First-principles data

MnIrCoAl (F-43m)
functional: GAM
magnetization M: 1.15 μB per atom